tetragonal C<sub>2</sub>GeSi (#115), +1% uniaxial strain along [001], other dimensions held by PET-MAD-S 1.6 (machine-learned potential) → elastic strain energy 1.230 meV/atom, uniaxial stress (tension positive) 3.471 GPa
rock-salt HfN (Fm-3m) by PBEsol+SOC → formation energy -1.96 eV atom⁻¹ [measured: formation enthalpy -369.4 kJ/mol (NaCl type)]
CdTe, -1.5% uniaxial strain along [001] by PBEsol+D3(BJ) → effective mass of electrons 0.06 m_e [measured: unstrained CdTe (F-43m): electron mass 0.11 m_e (density-of-states)]
tetragonal Ca<sub>2</sub>SeTe (#123) by PBE → mean atomic volume 29.8 Å^3/atom
cubic Ca<sub>4</sub>OS<sub>3</sub> (#221) by r2SCAN → effective mass of electrons 0.43 m_e
bcc Rb, at 3 GPa by r2SCAN → D(E) averaged from about 0.2 eV below to about 0.2 eV above E<sub>F</sub> 0.852 states/eV per atom, avg. Fermi velocity v<sub>F</sub> 6.689 10⁵ m/s, direction-averaged Drude plasma frequency 4.240 eV, directionally averaged resistivity–mean free path product 19.01 10⁻¹⁶ Ω m² [measured: Rb (Im-3m) at ambient pressure: plasma energy 3.65 eV (from optical plasma edge, core polarisation neglected)]
tetragonal AlNbRhRu (#99) by r2SCAN → unit-cell edge length a 3.007 Å, lattice constant c 6.432 Å, density 9.246 g/cm³, average nearest-neighbor distance ⟨d<sub>NN</sub>⟩ 2.613 Å
tetragonal Co<sub>2</sub>RuTa (#123) by PBEsol → compression modulus 283 GPa
monoclinic Al<sub>2</sub>S<sub>3</sub> (#9) by PBEsol → compression modulus 33 GPa
2H-SnS2 (P-3m1) by r2SCAN+D3(BJ) → effective mass of electrons 0.43 m_e
hexagonal HfN<sub>4</sub>Zr<sub>3</sub> (#187) by LDA → mean atomic volume 11.5 Å^3/atom
Rh2CuAl (Pmm2) by r2SCAN → lowest zone-center optical phonon frequency (negative if imaginary) 107.2 cm-1